Crystal	Case	Method	Remark	Result
the gas-phase dissociation Cu(acac)(NH3) → Cu(acac) + NH3	acac: acetylacetonato	ωB97M-V//ωB97X-D3(BJ)	not checked against measurements	bond dissociation energy at 0 K 1.15 eV
HCOOH/a-HfO2 with 6.7 surface OH groups per nm²	molecular adsorption, coverage 0.84 nm⁻²	r²SCAN+rVV10	one small patch, and a learned potential made the glass; at best metastable, as a reacted form is lower in r2SCAN+rVV10	deformation energy of the surface 0.31 eV; deformation energy of the adsorbate 0.26 eV; interaction energy of the deformed adsorbate and surface -1.81 eV; nonlocal dispersion term of the adsorption energy -0.26 eV; zero-point energy change on adsorption 0.02 eV; highest harmonic wavenumber of the adsorbate 3041 cm-1
the gas-phase ion-pair formation e⁻ + SiHBr2 → SiBr2⁺ + H⁻ + e⁻	-	B2GP-PLYP-D3(BJ)//ωB97X-D3(BJ)	not checked against measurements	thermochemical threshold energy at 0 K 10.64 eV
β-Si3N4(0001) (6.0 NH2/nm², 6.0 NH/nm²)	surface N atom (bonded to H and Si, and to Hf of the adsorbate; accepting an H bond from N; 0.1 Å above the adsorbate-free surface's top heavy atom) beside the adsorbed product of the step N-Hf(NEtMe)3* + N2H4 → N-Hf(NEtMe)2(NHNH2)* + HNEtMe (earlier: Hf(NEtMe)4 binds at N-H and loses NEtMe as HNEtMe), θ = 0.67 nm⁻²	PBEsol ΔSCF on r²SCAN+rVV10 geometries	its lab check passed, but had no case like this; the product may have lower forms	core-level N 1s binding energy (from the vacuum level of the adsorbate-free surface, calibrated to one measured line) 400.46 eV; core-level N 1s binding-energy shift (relative to the substrate's own line) -0.10 eV